First-principles data

Formula	Case	Theory	Remark	Stable charge state q at E<sub>F</sub> = E<sub>V</sub> (In<sub>0.5</sub>Ga<sub>0.5</sub>As) [e]	q (E<sub>F</sub> at In<sub>0.5</sub>Ga<sub>0.5</sub>As CBM) [e]
(V_O + N) near the interface of cation-terminated In<sub>0.5</sub>Ga<sub>0.5</sub>As(001) with overlying Al<sub>2</sub>O<sub>3</sub>	0.1 Å deep in In<sub>0.5</sub>Ga<sub>0.5</sub>As, from interface 1 at its cation-terminated top (001) face bordering Al<sub>2</sub>O<sub>3</sub>	TASK	one site in one model; shallow levels aren't counted; includes a wider rearrangement of the stack	1	-1